Calculated properties

Calculations on Zn2AuAg8 (C2/m, monoclinic) with DFT (r2SCAN) yield a mean atomic volume of 16.7 Å³/atom.